First-principles data

formula, symmetry, functional, result
CoAl(B3O7)(OH), No. 33, r²SCAN, net magnetic moment 0.00 μB/atom
MgSb2S4, Pbam, r2SCAN+rVV10, shear modulus 14 GPa; Young's modulus 34 GPa
Ca4MgCo, No. 216, GGA-PBEsol, formation energy 0.09 eV/atom
PtSb2S4, No. 62, r2SCAN+rVV10, net magnetic moment 0.00 μB/atom
CsCr3Se4, No. 191, r²SCAN, density 4.15 g/cm³; energy above competing phases 150 meV/atom; cohesive energy 3.45 eV/atom; states at Fermi level 0.38 per eV per atom
SrTi3O4, Cmcm, r2SCAN+U, formation energy -2.72 eV/atom
W2Ge, No. 139, r²SCAN, formation energy 0.34 eV/atom
AlNbIrTe5, No. 11, r2SCAN+rVV10, net magnetic moment 0.00 μB/atom
TaBeB, P-62m, r²SCAN, bulk modulus 236 GPa
MgTi3O6, No. 146, "r2SCAN+DMFT at 600 K, paramagnetic", largest instantaneous local moment along one axis by DMFT 1.33 μB; paramagnet's largest lasting local moment along one axis by DMFT 0.56 μB; paramagnet's gap by DMFT 0.0 eV
NaHg4SbTe3, R3, r2SCAN+rVV10, density 7.70 g/cm³; energy above competing phases 25 meV/atom; cohesive energy 1.85 eV/atom
AgInZrTe4, P4122, r2SCAN+rVV10, formation energy -0.56 eV/atom